diamond-cubic germanium (Fd$\bar{3}$m), Cu$_\text{Ge}$, at the measured lattice, charge -2, spin 1/2, about Cs symmetry, nucleus: Ge with 4 Ge at 2.45 to 2.46 Å, 4.1 Å from the atom with the most spin, mean of 2 alike by HSE06 hybrid DFT (remark: probably depends on the cell's size; sensitive to the k-mesh; the isotropic part lacks core polarization) -> principal ⁷³Ge hyperfine value (smallest in size) -4.84 MHz, principal ⁷³Ge hyperfine value (middle in size) -5.04 MHz, principal ⁷³Ge hyperfine value (largest in size) -10.7 MHz